DFT results

## corundum (Al2O3), interstitial carbon (C_{i}), net spin 1 μB at charge +3 and 0 μB at charge +2
r2SCAN results
remark: the same atoms are lower as another defect; such values missed their lab check
emission width at 0 K (electron capture at charge +3): 0.72 eV

## Ru(01-12) (P63/mmc), 15.8 Å slab, relaxed in the 1×1 cell, cut between atomic planes 0.53 Å apart, for the Ru atom 1.42 Å below the outermost atom
r2SCAN results
outward displacement from the bulk site: 0.01 Å
lateral displacement from the bulk site: 0.02 Å
Bader charge: -0.01 e
shortest Ru-Ru distance: 2.594 Å

## α-quartz SiO2(0001) with 9.7 geminal silanols per nm², after replacing 9.7 OH per nm² by Cl, 1.44 nm² cell
r²SCAN+rVV10 results
remark: a rebuilt layer, which a real surface needn't reach
highest occupied level of the slab (relative to vacuum): -8.07 eV
lowest unoccupied level of the slab (relative to vacuum): -2.21 eV

## zinc-blende GaSb (F-43m), gallium-site aluminum (AlGa), neutral
PBEsol results
remark: the host's gap nearly or wholly closes in this functional
stretching force constant between Al and Sb (the 4 nearest Sb): 5.3 eV/Å²

## a-InGaZnO4 (low density, 5.53 g/cc), In atom (neighbours O at 2.06, 2.08, 2.10, 2.21 and 2.40 Å; nearest metal Ga at 3.00 Å; 4.39 Å from the defect) at an O vacancy holding one H (charge 0; as H on metal; the missing O was bonded to 2 In and 1 Ga; nearest metals In at 1.9 Å, Ga at 2.0 Å, In at 2.2 Å, Zn at 3.9 Å and Zn at 3.9 Å)
HSE06 on r²SCAN geometries results
remark: a learned potential made the glass; this form is never the stable one in HSE06
net s spin on the atom (in its PAW sphere): 0.004 electrons
net p spin on the atom (in its PAW sphere): -0.001 electrons
net d spin on the atom (in its PAW sphere): 0.001 electrons

## hydrogenated amorphous silicon carbon nitride (SiCN:H) with 39 at.% H (model composition Si36N22C28H54), reaction Si-N + HBr → Si-Br + H-N of one molecule with one Si-N bond, at one 1.77 Å bond picked as typical, with the attacked Si bonded to 3 N and 1 C, and the leaving N to 3 Si at angles of 118° and 122° to the bond
PBE0-D3(BJ) on r²SCAN+rVV10 geometries results
remark: the glass is a bond-switching model
computed gap of the cell at Γ (before the molecule comes): 5.49 eV
computed gap of the cell at Γ (in the product): 5.64 eV

## reaction Rh(Cp)* + H* → Rh* + CpH* on Si-terminated MnP-type RhSi(011) (axes b < a < c)
r²SCAN+rVV10//rev-vdW-DF2 results
remark: the same calculation in rev-vdW-DF2 missed its lab check; the path may rise further; only an estimate, as no saddle converged
activation barrier from the separately adsorbed reactants: 2.48 eV

## AlCl3 adsorbed on fluorinated monoclinic HfO2(-111), with 18.3 F per nm², coverage 0.76 per nm², intact
RPA@PBEsol//r²SCAN+rVV10 results
remark: not checked against measurements; counts from the monomer, though the vapour can be largely dimers; the surface is metastable, as it has a lower form; a bond of the surface opens
adsorption energy (negative if bound): -1.43 eV

## SiH(CH3)3 on the (111) surface of iridium precovered with 11.6 fluorine atoms per nm², 1.03 nm² cell
rev-vdW-DF2 results
remark: this method missed its lab check on clean surfaces; an adsorbed state may be short-lived
adsorption energy (negative if bound): -2.27 eV

## a single Ru adatom on bare TiN(111), ending in Ti
r²SCAN+rVV10 results
remark: this method missed its lab check on metal adatoms; the slab's magnetism may be an artefact
adsorption energy from the free atom (negative if bound): -6.332 eV

## amorphous HfF4, reaction Hf(hfac)2* + F* + Hhfac(g) → Hf(hfac)3* + HF(g) at a top Hf atom (originally bonded to 6 F), 1.39 nm² cell
rev-vdW-DF2//r²SCAN+rVV10 results
remark: not checked against measurements; a state may be metastable; crowded by its periodic images; includes a rearrangement of the surface; one site of one small amorphous model
reaction energy of the ligand's uptake: 0.84 eV

## solid Ga(C8H14NO)(NMe2)2 (C8H14NO has SMILES CC([O-])=CC(C)=NC(C)C), molecular crystal, space group P21/c, 4 formula units per primitive cell
r²SCAN+rVV10//rev-vdW-DF2 results
remark: the same calculation in rev-vdW-DF2 missed its lab check on differences between like compounds
static sublimation energy (no vibrations): 127.8 kJ/mol
sublimation enthalpy at 298 K (estimated as the static energy minus 2RT): 122.9 kJ/mol

## the aqueous cleavage of the Si-Si bond of Si(SiH3)(OH)2-SiH3 (a cluster model of silicon) by water (helped by NH3), 3 further explicit waters, etchant at 1 mol/L, associative path
ωB97M-V/C-PCM//B3LYP-D4 results
remark: this method missed its lab check; the change with temperature is unreliable
log10 of the Eyring rate per bond in s⁻¹ (80 °C, 1 mol/L of etchant): 3.2

## clean Rh(111), surface Rh atom (bonded to 9 Rh, and to O and C of the adsorbate; level with the adsorbate-free surface's top heavy atom; one of 2 alike) beside intact adsorbed dicobalt hexacarbonyl tert-butylacetylene, coverage 1.01 per nm²
RPBE ΔSCF on r²SCAN+rVV10 geometries results
remark: its lab check passed, but had no case like this; at best metastable, as a reacted form is lower
core-level Rh 3d5/2 binding energy (from the Fermi level, calibrated to one measured line): 306.99 eV
core-level Rh 3d5/2 binding-energy shift (relative to the substrate's own line): -0.23 eV

## diamond cubic Si (Fd-3m), Se on Si's site next to a vacancy of Si, charge -1, spin 1/2, about Cs symmetry, nucleus: Si with 4 Si at 2.36 Å, 4.08 Å from the atom with the most spin, mean of 2 alike
HSE06 results
remark: sensitive to the k-mesh; the isotropic part lacks core polarization
principal ²⁹Si hyperfine value (smallest in size): -13.6 MHz
principal ²⁹Si hyperfine value (middle in size): -13.9 MHz
principal ²⁹Si hyperfine value (largest in size): -19.9 MHz

## clean W(110), reaction Hf(OiPr)4 → Hf(OiPr)3* + OiPr* (Hf(OiPr)4 = tetraisopropoxohafnium) at a full inhibitor layer of bis(dimethylamino)dimethylsilane (bound by SiMe2(NMe2)2 → SiC4H12N* + C2H6N*; 1.3 per nm²), less one molecule per cell,, 1.48 nm² cell
r²SCAN+rVV10 results
reacting Hf-O distance at the transition state: 2.52 Å
reacting Hf-W distance at the transition state: 2.72 Å
reacting O-W distance at the transition state: 2.08 Å

## Cu/Ag(100), single adatom at a close-packed step
transition-state theory on RPBE with r²SCAN+rVV10's prefactor results
remark: the same calculation in r2SCAN+rVV10 missed its lab check on barriers; the prefactor is assumed, and may be tenfold off
rate per path of descending the step by exchange (25 °C): 5.8e+07 s⁻¹
rate per path of descending the step by exchange (100 °C): 5.3e+08 s⁻¹
rate per path of descending the step by exchange (250 °C): 6.6e+09 s⁻¹
rate per path of descending the step by exchange (400 °C): 2.7e+10 s⁻¹

## CH3CH(CH3)NCHCHNC(CH3)CH3 on the Ni/Si-terminated (111) surface of NiSi
rev-vdW-DF2 results
remark: the surface itself rearranges
shortest bond from adsorbate N to surface Si: 1.89 Å
shortest bond from adsorbate C to surface Si: 1.95 Å
shortest bond from adsorbate N to surface Ni: 2.15 Å
longest C-C bond length within the adsorbate: 1.56 Å
longest C-N bond length within the adsorbate: 1.51 Å

## interstitial Mo inside the layer in free-standing monolayer 2H-MoSe2
r²SCAN+rVV10 results
remark: the same atoms are lower as another defect; not checked against measurements
formation energy when neutral (from bcc Mo): 4.58 eV
formation energy when neutral (Mo-rich): 4.58 eV
formation energy when neutral (Se-rich): 6.63 eV

## elementary step MoF* → Mo* + F* over the silicon-terminated (10-11) facet of hexagonal MoSi2
r²SCAN+rVV10//rev-vdW-DF2 results
remark: this method puts whole depositions too far uphill
reaction energy (each species adsorbed separately): 0.85 eV

## amorphous-phase AlN, reaction Al-N + HCl → Al-Cl + H-N of one molecule with one Al-N bond, at one 1.9 Å bond picked as typical, with the attacked Al bonded to 4 N, and the leaving N to 4 Al at angles of 112°, 116° and 121° to the bond
PBE0-D3(BJ) on r²SCAN+rVV10 geometries results
remark: a learned potential made the glass
computed gap of the cell at Γ (before the molecule comes): 4.45 eV

## chlorine-passivated silicon (001) surface with 2×1 periodicity, reaction Si2H6(g) + Cl* → SiH3* + SiH3Cl(g) (exchange with a surface group; the two bonds swap partners) at a surface Ge atom next to Ge, 2.36 nm² cell
HSE06-D3(BJ)//r²SCAN+rVV10 results
remark: not checked against measurements
activation barrier (from the adsorbed state): 2.08 eV
transition-state energy (relative to the separated reactants): 1.79 eV
reverse barrier (from the adsorbed products): 2.47 eV

## Y-doped polar orthorhombic Hf0.5Zr0.5O2 (Pca2₁) with Y on 12.5% of cation sites and charge-compensating vacancies on 3.12% of O sites, (111) film at -2% biaxial strain, one quasi-random Hf14Zr14Y4O62 cell, single domain, axis 1 the long one and 3 along the polarization as counted from fluorite
PBEsol results
remark: not checked against measurements
piezoelectric constant e33: -1.00 C/m²
piezoelectric constant e31: -0.13 C/m²
piezoelectric constant e32: -1.05 C/m²
piezoelectric constant e15: 0.16 C/m²
piezoelectric constant e24: 0.76 C/m²

## Si replacing Al at the 180° (10-10) DW in wurtzite-phase AlN, the zigzag inversion boundary IDB*, at +2% biaxial strain across the polar axis, charge +1, one defect per 93 Å² of wall, wall moving held flat
LDA on r²SCAN+rVV10 geometries results
remark: not checked against measurements; uncorrected for its images' field, which can attract the wall
barrier for the wall to step through the defect (easier direction): 2.819 eV
barrier for the wall to step through the defect (harder direction): 2.966 eV
highest overall climb for the wall to pass the defect (easier direction): 2.890 eV
highest overall climb for the wall to pass the defect (harder direction): 2.966 eV